Within PBEsol, FeCoMn2 [Fm-3m, #225] is found to have a formation energy from the elements of 0.06 eV per atom.

Within PBEsol, Hf2ZrNb2N5 [Immm] is found to have a formation energy from the elements of -1.68 eV per atom.

Within r2SCAN, W3Cr3Ga2 [Pmm2, #25] (remark: doubtful: it includes the strain energy of another functional's geometry) is found to have a formation energy from the elements of 0.17 eV per atom.

Within PBEsol, Ta8Nb2B5 [C2/m] is found to have a formation energy from the elements of -0.37 eV per atom.

Within PBE, ordered Hf0.5Zr0.5C [P4/mmm, #123] is found to have a formation energy from the elements of -0.96 eV per atom.

Tm3CoGe3 [Cmcm] was studied in PBE, where its formation energy from the elements equals -0.70 eV per atom.

RbLiTa2O6 [Pmm2] was studied in LDA, where its formation energy from the elements equals -2.99 eV per atom.

B2 NiMn was studied in PBEsol, where its formation energy from the elements equals 0.05 eV per atom.

Within SCAN, WCr7 [P2/m, #10] (remark: doubtful: it includes the strain energy of another functional's geometry) is found to have a formation energy from the elements of 0.06 eV per atom.

Within r2SCAN, LiAsSe2 [P4/mmm] (remark: doubtful: it includes the strain energy of another functional's geometry) is found to have a formation energy from the elements of -0.51 eV per atom.

Within PET-OMat-S (machine-learned potential), ordered Ga0.4Al0.6P0.6As0.4 [R3m, #160] is found to have a formation energy from the elements of -0.49 eV per atom.

Nb3WMo3 [R3m, #160] was studied in LDA (remark: doubtful: it includes the strain energy of another functional's geometry), where its formation energy from the elements equals 0.33 eV per atom.

Within PBE, Sc2Zr2Al3 [P6/mmm] (remark: doubtful: it includes the strain energy of another functional's geometry) is found to have a formation energy from the elements of -0.41 eV per atom.

Mg2Co2ZnO5 [P1, #1] was studied in PBE+U, where its formation energy from the elements equals -2.06 eV per atom.

GeBi2S2Te2 [I-4m2] was studied in PBE (remark: doubtful: it includes the strain energy of another functional's geometry), where its formation energy from the elements equals -0.05 eV per atom.

ZnSn2PbO4 [I4mm] was studied in SevenNet-l3i5 (machine-learned potential), where its formation energy from the elements equals -1.22 eV per atom.